HSE06 predicts that an O vacancy near the a-Al<sub>2</sub>O<sub>3</sub>/ZnO(11-20) interface (0.5 Å into the ZnO from interface 1, at a site bonded to 1 Al + 3 Zn) (remark: one site in one model; a metastable level; this method missed its lab check; includes rebonding) has a defect level above the ZnO VBM for a change of charge from +1 to +2 with atoms frozen in the initial-state geometry of 0.81 eV, an E<sub>rel</sub> (q: +1 → +2, after the vertical transition) of 1.51 eV and an offset ΔQ of the potential energy minima in the configuration coordinate diagram, +2/+1 of 7.4 amu^½ Å.